At the r2SCAN+rVV10 level, InGaAlP3 (P63mc) shows an enthalpy of formation of -0.49 eV atom⁻¹. At the DFT (r2SCAN) level, NaGdSe2 (R-3m) (-0.8% biaxial strain in the (0001) plane) (remark: without LO-TO splitting) shows a maximum zone-center phonon frequency (no LO-TO splitting) of 189 cm⁻¹. At the r2SCAN+D3(BJ)-ATM level, Mg2HgO3 (#166) shows an enthalpy of formation of -2.13 eV atom⁻¹. At the DFT (r2SCAN) level, RbVCl3 (#194) (remark: not the ground state; doubtful: the run may have ended in a false, metastable or unconverged electronic or spin state) shows a total magnetic moment per atom of 0.45 μB/atom.